dehydrated amorphous SiO$_2$ with strained, exposed Si sites and 1.4 free OH/nm², C atom (in C4H10O3P; bonded to 2 H and 2 C; C-C 1.52 to 1.53 Å) of reacted BuPO3H2 (split into C4H10O3P (on Si) and H (on O)), at a coverage of 0.69/nm²
functional: HSE06 ΔSCF on r²SCAN+rVV10 geometries
remark: its lab check passed, but had no case like this; one small patch, and a learned potential made the glass; the surface is metastable, as it has a lower form; other products may be lower
core-level C 1s binding energy (from the vacuum level of the adsorbate-free surface, calibrated to one measured line): 290.92 eV